Computed values

Compound, Space group, Method, 450 nm reflectance [%], 550 nm reflectance [%], 633 nm reflectance [%], 650 nm reflectance [%]
MgAg5Ga intermetallic, "P4/mmm, #123", r²SCAN, 72, 84, 87, 86
indium hafnium telluride (InHf2Te4), "P2/m, #10", r2SCAN+rVV10, 33, 34, 40, 42
CaMg8Ir4 intermetallic, "I4/mmm, #139", r²SCAN, 43, 49, 49, 50
C10H8BrS8, "C2/c, #15", r2SCAN+rVV10, 17, 13, 11, 11
indium tantalum sulfide (InTaS2), "P6_3/mmc, #194", r2SCAN+rVV10, 40, 34, 34, 36
Y2TaNi9 intermetallic, "P4/mmm, #123", r²SCAN, 61, 60, 64, 64
Rb2PaTe3O12, R-3m, r²SCAN, 12, 9, 8, 7
W5Mo intermetallic, "C2/m, #12", r²SCAN, 52, 56, 55, 55
MoRh6Ga, P4/mmm, r²SCAN, 72, 74, 69, 68
ScHfPd4Ga2 intermetallic, "P-6m2, #187", r²SCAN, 47, 34, 40, 44
bismuth rhodium titanium oxide (BiRhTiO6), "P312, #149", r²SCAN, 25, 20, 14, 12
yttrium magnesium silicide (YMgSi2), "Pnma, #62", r²SCAN, 48, 49, 49, 49